Calculated properties

Calculations on CuPdSbS3 (space group P212121) with DFT-r2SCAN yield an electrons per atom (filled shells, Cu 3d) of 9.7, a band centre from the valence band top (filled shells, Cu 3d) of -2.01 eV, an electrons per atom (filled shells, Pd 4d) of 8.9, a band centre from the valence band top (filled shells, Pd 4d) of -3.06 eV, an electrons per atom (filled shells, Sb 5s) of 1.8 and a band centre from the valence band top (filled shells, Sb 5s) of -8.75 eV. With r2SCAN+U, we obtain for RbMn(PO4)2 (space group P-1) an electrons per atom (filled shells, O 2p) of 4.9 and a band centre from the valence band top (filled shells, O 2p) of -2.86 eV. With DFT-r2SCAN, we obtain for FeCo2CuN (space group P4/mmm) an electrons per atom (filled shells, N 2p) of 4.3 and a band centre from the Fermi level (filled shells, N 2p) of -7.02 eV. With r2SCAN+rVV10, we obtain for ordered Hg0.8Zn0.2Te (space group R3m) an electrons per atom (filled shells, Te 5p) of 4.9 and a band centre from the Fermi level (filled shells, Te 5p) of -2.59 eV. Calculations on LiHgNpO5 (space group C2/c) with DFT-r2SCAN yield an electrons per atom (filled shells, O 2p) of 4.6 and a band centre from the valence band top (filled shells, O 2p) of -2.28 eV. With DFT-r2SCAN, we obtain for Y2CoAl4Ge2 (space group I4/mmm) an electrons per atom (filled shells, Y 4d) of 2.3, a band centre from the Fermi level (filled shells, Y 4d) of -2.61 eV, an electrons per atom (filled shells, Co 3d) of 8.1, a band centre from the Fermi level (filled shells, Co 3d) of -2.02 eV, an electrons per atom (filled shells, Al 3p) of 2.1 and a band centre from the Fermi level (filled shells, Al 3p) of -4.02 eV. With DFT-r2SCAN, we obtain for Y5Pd4Cu (space group P4/mmm) an electrons per atom (filled shells, Y 4d) of 2.0, a band centre from the Fermi level (filled shells, Y 4d) of -2.35 eV, an electrons per atom (filled shells, Pd 4d) of 9.3, a band centre from the Fermi level (filled shells, Pd 4d) of -3.43 eV, an electrons per atom (filled shells, Cu 3d) of 9.7 and a band centre from the Fermi level (filled shells, Cu 3d) of -3.17 eV. With DFT-r2SCAN, we obtain for Zr2RhAu3 (space group P4mm) an electrons per atom (filled shells, Zr 4d) of 3.0, a band centre from the Fermi level (filled shells, Zr 4d) of -2.92 eV, an electrons per atom (filled shells, Rh 4d) of 8.4, a band centre from the Fermi level (filled shells, Rh 4d) of -2.22 eV, an electrons per atom (filled shells, Au 5d) of 9.5 and a band centre from the Fermi level (filled shells, Au 5d) of -5.30 eV. Calculations on Cu6InGe (space group Pmm2) with DFT-r2SCAN yield an electrons per atom (filled shells, Ge 4s) of 1.6, a band centre from the Fermi level (filled shells, Ge 4s) of -9.02 eV, an electrons per atom (filled shells, Ge 4p) of 3.4 and a band centre from the Fermi level (filled shells, Ge 4p) of -4.17 eV. Calculations on Na2PtO2 (space group Immm) with DFT-r2SCAN yield an electrons per atom (filled shells, Pt 5d) of 8.4, a band centre from the valence band top (filled shells, Pt 5d) of -2.65 eV, an electrons per atom (filled shells, O 2p) of 5.1 and a band centre from the valence band top (filled shells, O 2p) of -3.96 eV. Calculations on SrRh2Zn2B (space group P4/mmm) with DFT-r2SCAN yield an electrons per atom (filled shells, Rh 4d) of 8.5, a band centre from the Fermi level (filled shells, Rh 4d) of -3.05 eV, an electrons per atom (filled shells, Zn 3d) of 10, a band centre from the Fermi level (filled shells, Zn 3d) of -7.34 eV, an electrons per atom (filled shells, B 2p) of 2.5 and a band centre from the Fermi level (filled shells, B 2p) of -3.89 eV. Calculations on RbAgMnSe2 (space group Cmme) with r2SCAN+rVV10 yield an electrons per atom (filled shells, Se 4p) of 5.0 and a band centre from the valence band top (filled shells, Se 4p) of -2.33 eV. With r2SCAN+rVV10, we obtain for RbSmTe2 (space group R-3m) an electrons per atom (filled shells, Rb 4p) of 6.0, a band centre from the valence band top (filled shells, Rb 4p) of -11.08 eV, an electrons per atom (filled shells, Sm 5d) of 1.8, an electrons per atom (filled shells, Te 5s) of 1.7, a band centre from the valence band top (filled shells, Te 5s) of -9.95 eV and an electrons per atom (filled shells, Te 5p) of 4.8. Calculations on ilmenite CdSnO3 (space group R-3) with DFT-r2SCAN yield an electrons per atom (filled shells, Cd 4d) of 10, a band centre from the valence band top (filled shells, Cd 4d) of -5.96 eV, an electrons per atom (filled shells, Sn 5s) of 0.7, a band centre from the valence band top (filled shells, Sn 5s) of -5.86 eV, an electrons per atom (filled shells, Sn 5p) of 0.9 and a band centre from the valence band top (filled shells, Sn 5p) of -3.20 eV. Calculations on Al2SnOBr6 (space group P21/c) with r2SCAN+rVV10 yield an electrons per atom (filled shells, O 2p) of 5.2, a band centre from the valence band top (filled shells, O 2p) of -4.46 eV, an electrons per atom (filled shells, Br 4p) of 5.3 and a band centre from the valence band top (filled shells, Br 4p) of -1.63 eV. With DFT-r2SCAN, we obtain for CaPdSn (space group P-62m) an electrons per atom (filled shells, Pd 4d) of 9.5, a band centre from the Fermi level (filled shells, Pd 4d) of -3.22 eV, an electrons per atom (filled shells, Sn 5s) of 1.6, a band centre from the Fermi level (filled shells, Sn 5s) of -7.39 eV, an electrons per atom (filled shells, Sn 5p) of 3.2 and a band centre from the Fermi level (filled shells, Sn 5p) of -2.62 eV. Calculations on Y2MoCrC3 (space group Cm) with DFT-r2SCAN yield an electrons per atom (filled shells, Y 4d) of 2.0, an electrons per atom (filled shells, Mo 4d) of 5.0, a band centre from the Fermi level (filled shells, Mo 4d) of -3.43 eV, an electrons per atom (filled shells, Cr 3d) of 5.0, a band centre from the Fermi level (filled shells, Cr 3d) of -2.56 eV and an electrons per atom (filled shells, C 2p) of 3.2. With DFT-r2SCAN, we obtain for Ca3Ti2O7 (space group Pbcn) an electrons per atom (filled shells, Ti 3d) of 2.0, a band centre from the valence band top (filled shells, Ti 3d) of -2.99 eV, an electrons per atom (filled shells, O 2p) of 5.1 and a band centre from the valence band top (filled shells, O 2p) of -1.87 eV. With r2SCAN+rVV10, we obtain for Cs4BaSn3Se9 (space group R3) an electrons per atom (filled shells, Cs 5p) of 6.0, a band centre from the valence band top (filled shells, Cs 5p) of -7.81 eV, an electrons per atom (filled shells, Ba 5p) of 6.0, a band centre from the valence band top (filled shells, Ba 5p) of -11.89 eV, an electrons per atom (filled shells, Sn 5s) of 1.2 and a band centre from the valence band top (filled shells, Sn 5s) of -7.51 eV. Calculations on Ca2Pd4GaAl3 (space group P-4m2) with DFT-r2SCAN yield an electrons per atom (filled shells, Pd 4d) of 9.4, a band centre from the Fermi level (filled shells, Pd 4d) of -3.73 eV, an electrons per atom (filled shells, Ga 4s) of 1.3, a band centre from the Fermi level (filled shells, Ga 4s) of -6.57 eV, an electrons per atom (filled shells, Ga 4p) of 2.3 and a band centre from the Fermi level (filled shells, Ga 4p) of -2.99 eV. Calculations on ordered Y3In0.25Ga1.75 (space group I4/mcm) with DFT-r2SCAN yield an electrons per atom (filled shells, Ga 4s) of 1.2, a band centre from the Fermi level (filled shells, Ga 4s) of -6.08 eV, an electrons per atom (filled shells, Ga 4p) of 2.6 and a band centre from the Fermi level (filled shells, Ga 4p) of -1.47 eV. With DFT-r2SCAN, we obtain for Y3Pd4Ga2 (space group C2/m) an electrons per atom (filled shells, Y 4d) of 1.9, a band centre from the Fermi level (filled shells, Y 4d) of -2.39 eV, an electrons per atom (filled shells, Pd 4d) of 9.3, a band centre from the Fermi level (filled shells, Pd 4d) of -3.31 eV, an electrons per atom (filled shells, Ga 4s) of 1.2 and a band centre from the Fermi level (filled shells, Ga 4s) of -6.65 eV. With DFT-r2SCAN, we obtain for Ba3Sr6Pt (space group R-3m) an electrons per atom (filled shells, Ba 5p) of 6.0, a band centre from the Fermi level (filled shells, Ba 5p) of -14.77 eV, an electrons per atom (filled shells, Pt 5d) of 9.6 and a band centre from the Fermi level (filled shells, Pt 5d) of -3.07 eV. With r2SCAN+U, we obtain for Ce7IrBr12 (space group R-3) an electrons per atom (filled shells, Br 4p) of 5.4 and a band centre from the Fermi level (filled shells, Br 4p) of -5.26 eV. Calculations on LaCu2As2O4Se2 (space group C2/m) with DFT-r2SCAN yield an electrons per atom (filled shells, Se 4p) of 4.7 and a band centre from the Fermi level (filled shells, Se 4p) of -3.16 eV. With DFT-r2SCAN, we obtain for La2NiPdZn4 (space group Amm2) an electrons per atom (filled shells, Pd 4d) of 9.3, a band centre from the Fermi level (filled shells, Pd 4d) of -3.64 eV, an electrons per atom (filled shells, Zn 3d) of 10 and a band centre from the Fermi level (filled shells, Zn 3d) of -7.28 eV. Calculations on Ti2NbNi2Zn2 (space group R-3m) with DFT-r2SCAN yield an electrons per atom (filled shells, Ti 3d) of 3.0, a band centre from the Fermi level (filled shells, Ti 3d) of -1.80 eV, an electrons per atom (filled shells, Nb 4d) of 4.7, a band centre from the Fermi level (filled shells, Nb 4d) of -1.97 eV, an electrons per atom (filled shells, Ni 3d) of 8.8 and a band centre from the Fermi level (filled shells, Ni 3d) of -2.38 eV. With r2SCAN+U, we obtain for Tm2CuB4O10 (space group P21/c) an electrons per atom (filled shells, O 2p) of 4.9 and a band centre from the valence band top (filled shells, O 2p) of -3.47 eV. Calculations on HfTi5In2 (space group I4/mmm) with DFT-r2SCAN yield an electrons per atom (filled shells, Hf 5d) of 3.2, a band centre from the Fermi level (filled shells, Hf 5d) of -1.29 eV, an electrons per atom (filled shells, Ti 3d) of 2.9, a band centre from the Fermi level (filled shells, Ti 3d) of -1.09 eV, an electrons per atom (filled shells, In 5s) of 1.2 and a band centre from the Fermi level (filled shells, In 5s) of -6.01 eV. With r2SCAN+rVV10, we obtain for Cs4Pr6OsI13 (space group C2/m) an electrons per atom (filled shells, I 5p) of 5.4 and a band centre from the valence band top (filled shells, I 5p) of -4.25 eV. With r2SCAN+U, we obtain for CuMn2Ti3(PO4)6 (space group P1) an electrons per atom (filled shells, P 3p) of 1.0, a band centre from the valence band top (filled shells, P 3p) of -6.81 eV, an electrons per atom (filled shells, O 2p) of 5.0 and a band centre from the valence band top (filled shells, O 2p) of -4.61 eV. With r2SCAN+U, we obtain for Ca3Fe2Si4O14 (space group C2/c) an electrons per atom (filled shells, Fe 3d) of 5.6, a band centre from the valence band top (filled shells, Fe 3d) of -5.99 eV, an electrons per atom (filled shells, Si 3p) of 0.9, a band centre from the valence band top (filled shells, Si 3p) of -5.77 eV, an electrons per atom (filled shells, O 2p) of 5.2 and a band centre from the valence band top (filled shells, O 2p) of -3.82 eV.